{"compound": "CoTe2", "space_group": "Pnnm", "method": "anisotropic Eliashberg theory in PBEsol", "critical temperature within the anisotropic Migdal–Eliashberg formalism [K]": 0.3}